Calculated properties

| Formula | System | Functional | Remark | Result |
|---|---|---|---|---|
| theta-Al2O3 | H–N complex (H_{i}–N_{O}), charge +1, spin 1/2, on the O site with 3 Al at a mean 1.79 Å, about C1 symmetry, nucleus: O with 3 Al at 1.75 to 1.88 Å, 2.84 Å from the atom with the most spin | DFT-HSE06 | this charge is never the stable one | smallest-magnitude principal value of the ¹⁷O hyperfine tensor 0.10 MHz; intermediate-magnitude principal value of the ¹⁷O hyperfine tensor 0.13 MHz; ¹⁷O HFC principal value Aii (greatest in magnitude) -7.07 MHz; core correction A1c to the ¹⁷O Fermi-contact hyperfine coupling 1.68 MHz |
| amorphous phase of In-Ga-Zn-O with 2:1:3 cation stoichiometry | O atom (bonded to 3 In and 1 Zn; 3.37 Å from the defect) at an O vacancy (charge +2; the missing O was bonded to 2 In and 1 Zn; nearest metals In at 2.3 Å, In at 2.5 Å, Zn at 2.8 Å, Ga at 2.9 Å and Ga at 3.0 Å) | DFT-r2SCAN | such values missed their lab check; a learned potential made the glass | ¹⁷O QCC (C_Q) -3.17 MHz; asymmetry parameter η of the electric field gradient tensor 0.43 |
| clean Mo(110) | Br atom (in BrSi; bonded to Si) of reacted SiBr4 (split into BrSi (on Mo) and 3 × Br (on Mo)), θ = 0.89 nm⁻² | r2SCAN on r2SCAN+rVV10 geometries | other products may be lower; a charge-transfer final state, so the main line may lie higher | Bader charge of Br with the core hole (hole charge included) -0.05 e; core-hole-induced increase in the adsorbate's Bader electron count (overestimates CT) 0.88 |
| amorphous phase of In-Ga-Zn-O with 3:2:1 cation stoichiometry | H atom (of a hydroxyl; nearest O at 0.985 and 1.85 Å; its O has Zn at 2.03 Å (which has 3 O), In at 2.23 Å (6 O)) at interstitial H (charge +1; as a hydroxyl; nearest metals Zn at 2.4 Å, In at 2.6 Å, Zn at 2.8 Å, Ga at 3.2 Å and Ga at 3.4 Å) | LAK on r2SCAN geometries | such values missed their lab check, which had only other elements; a learned potential made the glass | C_Q(²H) 0.239 MHz; asymmetry parameter η of the electric field gradient tensor 0.08 |
| wurtzite GaN | Sc–S complex (Sc_{Ga}–S_{N}), charge +1, atom: S with 3 Ga at 2.25 to 2.26 Å and 1 Sc at 2.48 Å, part of the defect | DFT-r2SCAN | - | ground-state q_Bader(S) -1.06 e |
| strontium and zirconium co-doped GaN, hexagonal BN-like polymorph with planarity enforced, 4.17% and 4.17% of cation sites respectively | zero pressure, one Ga44Sr2Zr2N48 SQS | DFT-r2SCAN | not checked against measurements | relative energy (wurtzite phase = 0) 434.1 meV per formula unit |
| Hf(NMe2)4 adsorbed on β-Si3N4(10-10) with 4.5 NH2 and 4.5 NH per nm² | non-dissociative adsorption, θ = 0.76 nm⁻² | r2SCAN+rVV10 | - | shortest interfacial Hf-N bond, adsorbate Hf to substrate N 2.40 Å; maximum change in Hf–N bond length upon adsorption 0.144 Å; maximum change in C–H bond length upon adsorption 0.012 Å |
| zinc-blende GaP | Ga-site Ca (Ca_{Ga}) | DD-RSH-CAM | a charge may not be stable; this method missed its lab check on levels | PL band width W(300 K) for electron capture by the 0 state 0.31 eV |